Simulation summary

Task: estimate the r2SCAN+rVV10 result for the (010) surface of C2H6K3O8P (space group P-1) (ending in O over K, from the bulk band edges).
Answer: electron affinity 0.99 eV